Calculated properties

| crystal | space group | system | theory | result |
|---|---|---|---|---|
| Pt<sub>2</sub>Te<sub>3</sub> | R-3m | - | r2SCAN+rVV10 | volume 28.6 Å³/atom |
| Ag<sub>2</sub>GaBSe<sub>4</sub> | I-4 | temperature: 600, bands: hse06, carriers: holes, doping: 19 | AMSET without the carriers' screening of phonons (r2SCAN's bands fitted to HSE06's, with spin-orbit coupling) | Seebeck coefficient with 10¹⁹ holes per cm³ at 600 K by AMSET 512 μV/K; peak power factor with holes at 600 K by AMSET 17.6 μW/(cm K²); peak power factor with holes at 600 K by AMSET along the best axis 22.6 μW/(cm K²); ratio of the best axis's peak power factor with holes at 600 K by AMSET to the worst axis's at that doping 2.9; peak figure of merit with holes at 600 K for an assumed lattice 0.69 |